Simulation summary

Within r²SCAN+rVV10, polar orthorhombic (Pca21) Hf0.5Zr0.5O2 with La on 6.25% of the cation sites and Ta on 6.25% of the cation sites ((001) film at -2% biaxial strain, one quasi-random Hf14Zr14La2Ta2O64 cell) (remark: not checked against measurements) is found to have a calculated bandgap (counting any defect levels) of 4.12 eV.